optB88-vdW//r2SCAN+rVV10 gives the reaction MoO2Cl2 → MoO2Cl* + Cl* at a full inhibitor layer of (dimethylamino)trimethylsilane (bound by SiMe3(NMe2) → SiC5H14N* + ½ H2; 1.9 per nm²) on clean ruthenium (0001) surface (lateral cell area: 1.57 nm²) (remark: not checked against measurements; the inhibitors move aside, over an unknown barrier) a reaction energy from the separated reactants to the adsorbed products of -2.65 eV. HSE06-D3(BJ)//r2SCAN+rVV10 predicts that the reaction [C4H7O2]* + HfCl4 → Cl* + [C4H7O2]HfCl3 at a full inhibitor layer of butanoic acid (bound by nPrCOOH + NH2* → C4H7O2* + NH3; 4.3 per nm²) on a-Si3N4 surface bearing 4.3 NH2 groups and 4.3 NH groups per nm² (lateral cell area: 1.16 nm²) (remark: not checked against measurements; its edge-sharing tetrahedra may be unusually reactive; one patch of a glass that a learned potential made; the slab has a lower form) has a reaction energy from the separated reactants to the adsorbed products of 0.39 eV. optB88-vdW//rev-vdW-DF2 gives the reaction SiFI3* → SiFI2* + I* on Si-terminated NiSi2(111) (remark: not checked against measurements) a ΔE_rxn (species adsorbed separately) of -1.15 eV. rev-vdW-DF2 predicts that decomposition of adsorbed SiClCH3 to adsorbed CH3 and adsorbed SiCl on Co/Si-terminated CoSi(100) (remark: not checked against measurements) has a ΔE_rxn (species adsorbed separately) of 0.31 eV.